Calculated properties

- reaction AlH2(N(CH3)2)* → AlH(N(CH3)2)* + H* on Al/Cu-terminated η2-CuAl(001) (axes b < c < a): harmonic transition-state theory on rev-vdW-DF2 (remark: this method missed its lab check on barriers) log10 of the forward rate constant in s⁻¹ (200 °C) 6.3, log10 of the forward rate constant in s⁻¹ (300 °C) 7.4, log10 of the forward rate constant in s⁻¹ (400 °C) 8.3, log10 of the backward rate constant in s⁻¹ (300 °C, per site at unit coverages) 8.4, log10 of the reaction probability per collision from the gas (300 °C) 0.0
- the reaction Ir(EtCp)(cod)* → Ir(cyclo[CCH2CH2CHCHCH2CH2CH])(EtCp)* + H* on Ir(111) precovered with 3.7 CO per nm², 1.61 nm² cell, cod: 1,5-cyclooctadiene: harmonic transition-state theory on optB88-vdW//rev-vdW-DF2 (remark: the same calculation in rev-vdW-DF2 missed its lab check on clean surfaces' barriers; may be too fast, as any rise to the separated fragments isn't counted) log10 of the forward rate constant in s⁻¹ (200 °C) 7.6, log10 of the forward rate constant in s⁻¹ (300 °C) 8.5, log10 of the forward rate constant in s⁻¹ (400 °C) 9.2
- the reaction H2O* → OH* + H* on Hf/N-terminated HfN(100): harmonic transition-state theory on rev-vdW-DF2 (remark: this method missed its lab check on barriers) log10 of the forward rate constant in s⁻¹ (200 °C) 9.2, log10 of the forward rate constant in s⁻¹ (300 °C) 9.6, log10 of the forward rate constant in s⁻¹ (400 °C) 9.9, log10 of the backward rate constant in s⁻¹ (300 °C, per site at unit coverages) -3.2, log10 of the reaction probability per collision from the gas (300 °C) 0.0
- AlI3* → AlI2* + I* on Br-precovered, Al-terminated Al3Ta(110) (7.2 Br/nm²), supercell area of 1.4 nm²: harmonic transition-state theory on r2SCAN+rVV10//rev-vdW-DF2 (remark: the same calculation in rev-vdW-DF2 missed its lab check on clean surfaces' barriers; the surface itself rearranges; the layer rearranges into a lower form than its reference; an adsorbed state may be short-lived; the layer has a lower arrangement that the search missed; counts from the reactant's rearranged layer; may include a further rebuilding of the surface; may be too fast, as any rise to the separated fragments isn't counted) log10 of the forward rate constant in s⁻¹ (200 °C) 2.6, log10 of the forward rate constant in s⁻¹ (300 °C) 4.3, log10 of the forward rate constant in s⁻¹ (400 °C) 5.5
- the reaction AlHCl* → AlCl* + H* on Al-terminated D023-ZrAl3(110): harmonic transition-state theory on RPBE//rev-vdW-DF2 log10 of the forward rate constant in s⁻¹ (200 °C) 11.0, log10 of the forward rate constant in s⁻¹ (300 °C) 11.5, log10 of the forward rate constant in s⁻¹ (400 °C) 11.8, log10 of the backward rate constant in s⁻¹ (300 °C, per site at unit coverages) 11.8
- reaction Cu(dmap)2(a) → Cu(CH3N(CH3)CH2C(CH3)O)(dmap)(a) + H(a) on Al-terminated θ-CuAl2(001) predosed with 2.7 CH3CH(CH2)CH3 per nm², 1.83 nm² cell, dmap: 1-dimethylamino-2-propoxide: harmonic transition-state theory on rev-vdW-DF2 (remark: this method missed its lab check on clean surfaces' barriers; the surface itself rearranges; the layer rearranges into a higher form than its reference, and a lower one may exist; the search may have missed a lower arrangement of the layer; may be too fast, as any rise to the separated fragments isn't counted) log10 of the forward rate constant in s⁻¹ (200 °C) 1.2, log10 of the forward rate constant in s⁻¹ (300 °C) 3.4, log10 of the forward rate constant in s⁻¹ (400 °C) 4.9
- the reaction C2H2* → CHC* + H* on Co/Si-terminated CoSi2(110): harmonic transition-state theory on rev-vdW-DF2 (remark: this method missed its lab check on barriers) log10 of the forward rate constant in s⁻¹ (200 °C) -4.1, log10 of the forward rate constant in s⁻¹ (300 °C) -1.0, log10 of the forward rate constant in s⁻¹ (400 °C) 1.2, log10 of the backward rate constant in s⁻¹ (300 °C, per site at unit coverages) 6.4, log10 of the reaction probability per collision from the gas (300 °C) 0.0
- reaction Rh(EtCp)(cod)* → Rh(cyclo[CH2CH2CHCHCH2CHCHCH])(EtCp)* + H* on Rh(111) precovered with 7.6 O per nm², 1.57 nm² cell, cod: 1,5-cyclooctadiene: harmonic transition-state theory on rev-vdW-DF2 (remark: this method missed its lab check on clean surfaces' barriers; includes a transfer of charge that depends on the cell, and is probably overstated; the layer has a lower arrangement that the search missed; the layer rearranges into a higher form than its reference, and a lower one may exist; the search may have missed a lower arrangement of the layer; may be too fast, as any rise to the separated fragments isn't counted) log10 of the forward rate constant in s⁻¹ (200 °C) 4.6, log10 of the forward rate constant in s⁻¹ (300 °C) 5.9, log10 of the forward rate constant in s⁻¹ (400 °C) 6.9
- dissociation of adsorbed MoOF4 into adsorbed MoOF3 and F on Zn-precovered Mo(110) (14.3 Zn atoms per nm²), supercell area of 1.12 nm²: harmonic transition-state theory on RPBE//rev-vdW-DF2 (remark: DFT didn't follow the whole path; may be too fast, as any rise to the separated fragments isn't counted) log10 of the forward rate constant in s⁻¹ (200 °C) 6.3, log10 of the forward rate constant in s⁻¹ (300 °C) 7.4, log10 of the forward rate constant in s⁻¹ (400 °C) 8.2, log10 of the reaction probability per collision from the gas (300 °C) -6.4
- reaction Mo((CH3)3CN)2(N(CH3)2)2* → Mo((CH3)3CN)2(CH3NCH2)(N(CH3)2)* + H* on Si-terminated tetragonal MoSi2(112) precovered with 19.4 Mo per nm², supercell area of 1.65 nm²: harmonic transition-state theory on r2SCAN+rVV10//rev-vdW-DF2 (remark: the same calculation in rev-vdW-DF2 missed its lab check on clean surfaces' barriers; an adsorbed state may be short-lived; only an estimate, as no saddle converged; may be too fast, as any rise to the separated fragments isn't counted) log10 of the forward rate constant in s⁻¹ (200 °C) 11.4, log10 of the forward rate constant in s⁻¹ (300 °C) 11.7, log10 of the forward rate constant in s⁻¹ (400 °C) 12.0
- CO decomposition (CO* → C* + O*) on Si-terminated NbSi2(10-12) predosed with 13.7 Si per nm², supercell area of 1.53 nm²: harmonic transition-state theory on r2SCAN+rVV10//rev-vdW-DF2 (remark: the same calculation in rev-vdW-DF2 missed its lab check on clean surfaces' barriers; the surface itself rearranges; the layer has a lower arrangement that the search missed) log10 of the forward rate constant in s⁻¹ (200 °C) 3.8, log10 of the forward rate constant in s⁻¹ (300 °C) 5.5, log10 of the forward rate constant in s⁻¹ (400 °C) 6.6
- reaction OH* → H* + O* on Ru/Si-terminated CsCl-type RuSi(110) precovered with 13.4 O per nm², supercell area of 0.97 nm²: harmonic transition-state theory on r2SCAN+rVV10//rev-vdW-DF2 (remark: the same calculation in rev-vdW-DF2 missed its lab check on clean surfaces' barriers; the surface itself rearranges; the layer rearranges into a lower form than its reference; the layer has a lower arrangement that the search missed; the barrier may be too high, as the path starts above the reactants' lowest state; counts from the reactant's rearranged layer; the top may be too high, as its layer is in a higher form than the reactant's; may include a further rebuilding of the surface) log10 of the forward rate constant in s⁻¹ (200 °C) -5.9, log10 of the forward rate constant in s⁻¹ (300 °C) -2.7, log10 of the forward rate constant in s⁻¹ (400 °C) -0.4
- the reaction WO2Cl2* + Si* → WO2Cl* + SiCl* on Si-terminated tetragonal WSi2(112) precovered with 14.5 Si per nm², 1.24 nm² cell: harmonic transition-state theory on rev-vdW-DF2 (remark: this method missed its lab check on clean surfaces' barriers; the surface itself rearranges; the search may have missed a lower arrangement of the layer; only an estimate, as no saddle converged; may be too fast, as any rise to the separated fragments isn't counted) log10 of the forward rate constant in s⁻¹ (200 °C, per site at unit coverages) 3.9, log10 of the forward rate constant in s⁻¹ (300 °C, per site at unit coverages) 5.3, log10 of the forward rate constant in s⁻¹ (400 °C, per site at unit coverages) 6.3
- reaction SiHCl3* → SiCl3* + H* on Si-terminated IrSi(011) (axes b < a < c) precovered with 7.6 Cl per nm², supercell area of 1.57 nm²: harmonic transition-state theory on RPBE//rev-vdW-DF2 (remark: the layer rearranges into a higher form than its reference, and a lower one may exist; may be too fast, as any rise to the separated fragments isn't counted; the reactant is unbound in this method, so this means little) log10 of the forward rate constant in s⁻¹ (200 °C) -18.0, log10 of the forward rate constant in s⁻¹ (300 °C) -12.9, log10 of the forward rate constant in s⁻¹ (400 °C) -9.4
- the reaction SiH3Cl* → SiH2Cl* + H* on Si-terminated PtSi(011) (axes b < a < c) precovered with 3.8 CH3 per nm², 1.58 nm² cell: harmonic transition-state theory on RPBE//rev-vdW-DF2 (remark: the reactant is unbound in this method, so this means little) log10 of the forward rate constant in s⁻¹ (200 °C) 10.3, log10 of the forward rate constant in s⁻¹ (300 °C) 10.5, log10 of the forward rate constant in s⁻¹ (400 °C) 10.6
- reaction Ru(tmm)(CO)2* → Ru(CO)2* + tmm* on Al/Ru-terminated RuAl(110), tmm: trimethylenemethane: harmonic transition-state theory on rev-vdW-DF2 (remark: this method missed its lab check on barriers) log10 of the forward rate constant in s⁻¹ (200 °C) 7.7, log10 of the forward rate constant in s⁻¹ (300 °C) 8.8, log10 of the forward rate constant in s⁻¹ (400 °C) 9.6, log10 of the backward rate constant in s⁻¹ (300 °C, per site at unit coverages) 9.5
- the reaction CH2C(O)CHCCH* → CH2CCHCCH* + O* on Al/Ir-terminated IrAl(110) precovered with 11.7 Al per nm², 1.02 nm² cell: harmonic transition-state theory on RPBE//rev-vdW-DF2 (remark: the surface itself rearranges) log10 of the forward rate constant in s⁻¹ (200 °C) 0.4, log10 of the forward rate constant in s⁻¹ (300 °C) 2.8, log10 of the forward rate constant in s⁻¹ (400 °C) 4.5
- reaction RuCp2* → Ru(Cp)* + (Cp)* on Ru(10-15) precovered with 1.8 (Cp) per nm², supercell area of 1.69 nm²: harmonic transition-state theory on optB88-vdW//rev-vdW-DF2 (remark: the same calculation in rev-vdW-DF2 missed its lab check on clean surfaces' barriers; an adsorbate's ring lies on the surface, and has nearly left its metal; may be too fast, as any rise to the separated fragments isn't counted) log10 of the forward rate constant in s⁻¹ (200 °C) 11.8, log10 of the forward rate constant in s⁻¹ (300 °C) 12.0, log10 of the forward rate constant in s⁻¹ (400 °C) 12.3
- the reaction Ni(CH2CHCH2)2* → Ni(CH2CHCH2)* + CH2CHCH2* on Al-terminated NiAl(100): harmonic transition-state theory on r2SCAN+rVV10//rev-vdW-DF2 (remark: the same calculation in rev-vdW-DF2 missed its lab check on barriers) log10 of the forward rate constant in s⁻¹ (200 °C) 13.0, log10 of the forward rate constant in s⁻¹ (300 °C) 13.1, log10 of the forward rate constant in s⁻¹ (400 °C) 13.1, log10 of the backward rate constant in s⁻¹ (300 °C, per site at unit coverages) 3.2, log10 of the reaction probability per collision from the gas (300 °C) 0.0
- cyclo[C(CH3)(SiH)CHCHCHCH]* → cyclo[C(CH3)(Si)CHCHCHCH]* + H* over Si-terminated HfSi(210) in the b < c < a axis setting: harmonic transition-state theory on r2SCAN+rVV10//rev-vdW-DF2 (remark: the same calculation in rev-vdW-DF2 missed its lab check on barriers) log10 of the forward rate constant in s⁻¹ (200 °C) 7.2, log10 of the forward rate constant in s⁻¹ (300 °C) 8.3, log10 of the forward rate constant in s⁻¹ (400 °C) 9.1, log10 of the backward rate constant in s⁻¹ (300 °C, per site at unit coverages) 10.6
- elementary reaction Ti(CH3)Cl3(ads) + SiH3(ads) → Ti(CH3)Cl2(ads) + SiH3Cl(ads) on the Si/Ti-terminated (131) surface of C54-TiSi2 in the a < b < c setting: harmonic transition-state theory on optB88-vdW//rev-vdW-DF2 (remark: the same calculation in rev-vdW-DF2 missed its lab check on barriers; the barrier may be too low, as DFT didn't follow the whole path) log10 of the forward rate constant in s⁻¹ (200 °C, per site at unit coverages) -2.7, log10 of the forward rate constant in s⁻¹ (300 °C, per site at unit coverages) 0.1, log10 of the forward rate constant in s⁻¹ (400 °C, per site at unit coverages) 2.1, log10 of the backward rate constant in s⁻¹ (300 °C, per site at unit coverages) 0.0
- SiCl3OCH(CH2N(CH3)2)(CH3)* → SiCl2OCH(CH2N(CH3)2)(CH3)* + Cl* step on NiSi(010) (Ni/Si termination, axes b < a < c): harmonic transition-state theory on rev-vdW-DF2 (remark: this method missed its lab check on barriers; the surface itself rearranges; it probably has a faster way to split; DFT didn't follow the whole path) log10 of the forward rate constant in s⁻¹ (200 °C) 5.5, log10 of the forward rate constant in s⁻¹ (300 °C) 6.7, log10 of the forward rate constant in s⁻¹ (400 °C) 7.5, log10 of the backward rate constant in s⁻¹ (300 °C, per site at unit coverages) -4.8, log10 of the reaction probability per collision from the gas (300 °C) -0.5
- reaction RhF6* + H* → RhF5* + HF* on Si-terminated MnP-type RhSi(011) (axes b < a < c) precovered with 12.6 H per nm², supercell area of 1.58 nm²: harmonic transition-state theory on RPBE//rev-vdW-DF2 (remark: it may split as it lands; the layer rearranges into a higher form than its reference, and a lower one may exist; only an estimate, as no saddle converged; may be too fast, as any rise to the separated fragments isn't counted) log10 of the forward rate constant in s⁻¹ (200 °C, per site at unit coverages) -1.0, log10 of the forward rate constant in s⁻¹ (300 °C, per site at unit coverages) 1.6, log10 of the forward rate constant in s⁻¹ (400 °C, per site at unit coverages) 3.4
- the reaction Al(CH3)Cl* → AlCl* + CH3* on Al-terminated Ni2Al3(10-11): harmonic transition-state theory on rev-vdW-DF2 (remark: this method missed its lab check on barriers; the barrier may be too low, as DFT didn't follow the whole path) log10 of the forward rate constant in s⁻¹ (200 °C) 8.0, log10 of the forward rate constant in s⁻¹ (300 °C) 8.7, log10 of the forward rate constant in s⁻¹ (400 °C) 9.3, log10 of the backward rate constant in s⁻¹ (300 °C, per site at unit coverages) 5.5
- dissociation of adsorbed SiH4 into adsorbed SiH3 and H on Co/Si-terminated CoSi(100) at a preadsorbed Si coverage of 13.7 nm⁻², supercell area of 1.17 nm²: harmonic transition-state theory on optB88-vdW//rev-vdW-DF2 (remark: the same calculation in rev-vdW-DF2 missed its lab check on clean surfaces' barriers) log10 of the forward rate constant in s⁻¹ (200 °C) 3.5, log10 of the forward rate constant in s⁻¹ (300 °C) 4.8, log10 of the forward rate constant in s⁻¹ (400 °C) 5.8, log10 of the backward rate constant in s⁻¹ (300 °C, per site at unit coverages) -2.9, log10 of the reaction probability per collision from the gas (300 °C) -6.3
- reaction MoCp2* → Mo(cyclo[CCHCHCHCH])(Cp)* + H* on Si-terminated Mo5Si3(110): harmonic transition-state theory on optB88-vdW//rev-vdW-DF2 (remark: the same calculation in rev-vdW-DF2 missed its lab check on barriers) log10 of the forward rate constant in s⁻¹ (200 °C) 10.9, log10 of the forward rate constant in s⁻¹ (300 °C) 11.4, log10 of the forward rate constant in s⁻¹ (400 °C) 11.7, log10 of the backward rate constant in s⁻¹ (300 °C, per site at unit coverages) 3.7
- the reaction cyclo[CCCH2CHCCHCH2CH]* + O* → cyclo[CCCHCH2CHCCHCH]* + OH* on Pt(111): harmonic transition-state theory on rev-vdW-DF2 (remark: this method missed its lab check on barriers) log10 of the forward rate constant in s⁻¹ (200 °C, per site at unit coverages) -1.0, log10 of the forward rate constant in s⁻¹ (300 °C, per site at unit coverages) 1.6, log10 of the forward rate constant in s⁻¹ (400 °C, per site at unit coverages) 3.4, log10 of the backward rate constant in s⁻¹ (300 °C, per site at unit coverages) 2.0
- the reaction Ni(CH2CHCH2)2* → Ni(CH2CHCH2)* + CH2CHCH2* on Ni-terminated δ-Ni2Si(100) (axes b < a < c) precovered with 2.9 N(CH3)2 per nm², 1.05 nm² cell: harmonic transition-state theory on r2SCAN+rVV10//rev-vdW-DF2 (remark: the same calculation in rev-vdW-DF2 missed its lab check on clean surfaces' barriers; the layer rearranges into a higher form than its reference, and a lower one may exist; an adsorbed state may be short-lived; DFT didn't follow the whole path; may be too fast, as any rise to the separated fragments isn't counted) log10 of the forward rate constant in s⁻¹ (200 °C) 10.0, log10 of the forward rate constant in s⁻¹ (300 °C) 10.5, log10 of the forward rate constant in s⁻¹ (400 °C) 10.9
- decomposition of adsorbed SiCl4 to adsorbed SiCl3 and adsorbed Cl on silicon-terminated Mo3Si(110) with 5.9 preadsorbed silicon atoms per square nanometer, supercell area of 1.35 nm²: harmonic transition-state theory on optB88-vdW//rev-vdW-DF2 (remark: the same calculation in rev-vdW-DF2 missed its lab check on clean surfaces' barriers) log10 of the forward rate constant in s⁻¹ (200 °C) 0.5, log10 of the forward rate constant in s⁻¹ (300 °C) 2.5, log10 of the forward rate constant in s⁻¹ (400 °C) 4.0, log10 of the backward rate constant in s⁻¹ (300 °C, per site at unit coverages) 1.6, log10 of the reaction probability per collision from the gas (300 °C) -8.9
- Ta(NH)I3* + H* → Ta(NH)I2* + HI* on the N-terminated ε-TaN(10-11) surface: harmonic transition-state theory on r2SCAN+rVV10//rev-vdW-DF2 (remark: the same calculation in rev-vdW-DF2 missed its lab check on barriers; a pose with a barely broken bond is lower; the barrier may be far too high, as the path may not begin at the reactant's lowest pose) log10 of the forward rate constant in s⁻¹ (200 °C, per site at unit coverages) -13.6, log10 of the forward rate constant in s⁻¹ (300 °C, per site at unit coverages) -8.9, log10 of the forward rate constant in s⁻¹ (400 °C, per site at unit coverages) -5.6
- Ta(CH3)3Cl2* + H* → Ta(CH3)2Cl2* + CH4* on Si-terminated TaSi2(10-12) with a H precoverage of 13.8 per nm², supercell area of 1.53 nm²: harmonic transition-state theory on r2SCAN+rVV10//rev-vdW-DF2 (remark: the same calculation in rev-vdW-DF2 missed its lab check on clean surfaces' barriers; the surface itself rearranges; the layer rearranges into a higher form than its reference, and a lower one may exist; may be too fast, as any rise to the separated fragments isn't counted) log10 of the forward rate constant in s⁻¹ (200 °C, per site at unit coverages) -1.2, log10 of the forward rate constant in s⁻¹ (300 °C, per site at unit coverages) 1.1, log10 of the forward rate constant in s⁻¹ (400 °C, per site at unit coverages) 2.7
- the reaction Al(CH3)2Cl* → Al(CH3)2* + Cl* on Al-terminated Al3Ti(110) precovered with 8.6 Br per nm², 1.4 nm² cell: harmonic transition-state theory on RPBE//rev-vdW-DF2 (remark: the surface itself rearranges; the layer rearranges into a lower form than its reference; the layer has a lower arrangement that the search missed; counts from the reactant's rearranged layer; the top may be too high, as its layer is in a higher form than the reactant's; may include a further rebuilding of the surface; may be too fast, as any rise to the separated fragments isn't counted; the reactant is unbound in this method, so this means little) log10 of the forward rate constant in s⁻¹ (200 °C) -8.0, log10 of the forward rate constant in s⁻¹ (300 °C) -4.6, log10 of the forward rate constant in s⁻¹ (400 °C) -2.3